{"compound": "tetragonal MgHfNbAg", "space_group": "P4mm, #99", "method": "DFT-r2SCAN", "density of states N(E) averaged over approximately E_F ± 0.2 eV [states/eV per atom]": 0.636, "average v_F [10⁵ m/s]": 3.890}
{"compound": "Cr2Co3", "space_group": "I4/mmm", "method": "DFT-PBEsol", "atomic volume [Å³/atom]": 10.3}
{"compound": "Ru3AgCu2", "space_group": "P3m1", "method": "DFT-PBEsol", "density of states N(E) averaged over approximately E_F ± 0.2 eV [states/eV per atom]": 1.048}
{"compound": "FeCo4Mn", "space_group": "P6/mmm", "method": "DFT-PBEsol", "E_form [eV atom⁻¹]": 0.20}